DFT results

With rVV10, we obtain for monoclinic PdBr3 (palladium bromide) [C2/m] a density of states N(E) averaged over approximately EF ± 0.2 eV of 0.903 states/eV per atom.